DFT results

## shorted metal-ferroelectric-metal structure of Pca2_1 HfO2(001) with Re(0001) as top and bottom electrodes, hcp rhenium constrained to the film's in-plane cell, film 8 cationic layers thick, one domain, sharp interfaces, polarization defined against the cubic fluorite parent
r2SCAN+rVV10 results
remark: not checked against measurements
mean out-of-plane polar cation-anion offset in the bulk: 0.29 Å

## CNH* dissociation to CN* and H* on the Mo/N termination of β-Mo2N(001)
harmonic transition-state theory on optB88-vdW//rev-vdW-DF2 results
remark: the same calculation in rev-vdW-DF2 missed its lab check on barriers; the program warned about an electronic state
log10 of the forward rate constant in s⁻¹ (200 °C): 5.7
log10 of the forward rate constant in s⁻¹ (300 °C): 7.1
log10 of the forward rate constant in s⁻¹ (400 °C): 8.0

## Ru_3 on single-layer MoS2, most stable configuration found, no reaction with the surface
r2SCAN+rVV10 results
remark: this method missed its lab check; rests on an intact structure that is metastable against reacting with the surface
energy to detach one atom as an isolated adatom: 1.71 eV

## gaseous SiCl2(py), name: dichloro(pyridine)silicon
ωB97M-V without VV10//ωB97X-D3(BJ) results
remark: not checked against measurements
mean static electronic polarizability: 18.6 Å³

## solid Ga(PMe3)ClH2, crystallizing as discrete molecules in P21, with Z = 2 for the primitive cell
rev-vdW-DF2 results
density: 1.562 g/cm³
lattice constant along the unique axis: 9.561 Å
lowest optical phonon wavenumber at Γ: 18 cm-1

## dimerized (100) surface of Si0.5Ge0.5 with (2×1) periodicity and one hydrogen atom adsorbed on each dimer atom, surface Si atom (bonded to H, 2 Si and Ge; 0.1 Å below the surface's top heavy atom)
HSE06 ΔSCF on r2SCAN+rVV10 geometries results
remark: one random arrangement of the alloy
core-level Si 2p3/2 binding energy (from the vacuum level, calibrated to one measured line): 104.18 eV
core-level Si 2p3/2 binding-energy shift (relative to the substrate's own line): 0.18 eV

## bare ruthenium(0001) versus amorphous HfO2, OH coverage 6.7 nm⁻², initial uptake of HfI4 after the inhibitor acetylacetone (enol) (100 Pa; a full layer wherever it stays), gas-phase precursor at a pressure of 10 Pa
transition-state theory on optB88-vdW//r2SCAN+rVV10 (no better than guessing on published processes) results
remark: r2SCAN+rVV10 missed its lab check on sticking probabilities; first steps on ideal surfaces, not a film's selectivity; one patch of a glass that a learned potential made; the limits are for a further step that takes 1 s or no time; this approach missed its lab check on selectivity; uptake on HfO2 is rough; uptake on Ru(0001) is rough
lower limit of log10 of the uptake rate on Ru(0001) over that on HfO2 (350 °C): 7.5
upper limit of log10 of the uptake rate on Ru(0001) over that on HfO2 (350 °C): 8.6

## a Ge dangling bond (backed by three Si) near the interface of SiO2 on relaxed Si0.75Ge0.25(001), 0.5 Å into the Si0.75Ge0.25 from interface 2, total charge +1, reaction: Ge-H + H in a bond of the channel → bare Ge + H2
DFT (r2SCAN) results
remark: one path at one site in one model; the reactants have a lower arrangement; the same calculation in HSE06 missed its lab check
forward barrier: 0.88 eV
reaction energy (final less initial state): 0.05 eV

## pristine Mo(110), reaction MoOCl4 → MoOCl3* + Cl* at a full inhibitor layer of ethanol (bound by EtOH → C2H5O* + ½ H2; 5.9 per nm²), less one molecule per cell,, surface cell area 1.54 nm², p = 10 Pa
transition-state theory on r2SCAN+rVV10 results
remark: not checked against measurements; an upper limit; other bonds change too; the adsorbed precursor is ionized, so this holds only at about one per cell; the inhibitors move aside, over an unknown barrier; the reference layer relaxed to a lower form; with estimated vibrations
log10 of the net rate per site in s⁻¹, ignoring competing reactions (250 °C): 4.2
log10 of the net rate per site in s⁻¹, ignoring competing reactions (400 °C): 4.1
log10 of the net rate per site in s⁻¹, ignoring competing reactions (550 °C): 4.1

## hydroxylated monoclinic ZrO2(-111) (4.5 bridging OH per nm²) with adsorbed H2S, coverage 0.75 per nm², reacted: split into SH (on Zr) and H (on O), 1 S-H bond opened
rev-vdW-DF2//r2SCAN+rVV10 results
remark: not checked against measurements; other products may be lower
reactive adsorption energy from the gas (negative if exothermic): -1.04 eV

## boron-doped zinc blende GaN, 20.8 at.% on the cation sublattice, zero external stress, random alloy modelled by one Ga38B10N48 SQS
DFT (r2SCAN) results
remark: not checked against measurements
lattice constant a: 4.323 Å

## P21/c Hf0.5Zr0.5O2 with 6.25% of the cations replaced by Ti, εxx = εyy = +3% referred to the polar phase's (111) plane, this phase's own lowest-energy orientation, one SQS realization, Hf15Zr15Ti2O64
HSE06 on r2SCAN+rVV10 geometries results
remark: not checked against measurements
highest filled level relative to the polar Pca21 film's (aligned at the anions): -0.09 eV
lowest empty level relative to the polar Pca21 film's (aligned at the anions): 0.00 eV

## barium (Ba) (space group #225), r2SCAN-optimized geometry
DFT (r2SCAN) results
remark: the lattice has imaginary phonons at 295 K in one or more functionals
mean Fermi velocity: 3.08 ×10⁵ m/s

## gaseous IrCp(CO)(PF3)
PBE0-D3(BJ) results
shortest Ir-C distance (centre to ligand): 1.841 Å
longest Ir-C distance (centre to ligand): 2.282 Å
Ir-P distance (centre to ligand): 2.129 Å
intrinsic atomic orbital charge on the central Ir: 0.40 e
Bader charge on the central Ir: 0.27 e

## GaH2(CO) + H channel of gas-phase GaH3(CO) dissociation
r2SCAN-D4//ωB97X-D3(BJ) results
remark: not checked against measurements
bond dissociation energy at 0 K: 2.89 eV

## wurtzite GaN doped with Ge (12.5% of cation sites), charge-compensated by cation vacancies (4.17% of cation sites), zero stress, one Ga40Ge6N48 special quasirandom structure (SQS), single-domain
r2SCAN+rVV10 results
remark: not checked against measurements
piezoelectric constant e33: 0.81 C/m²
piezoelectric constant e31: -0.39 C/m²
piezoelectric constant e15: -0.31 C/m²
piezoelectric constant e31,f of a clamped film: -0.59 C/m²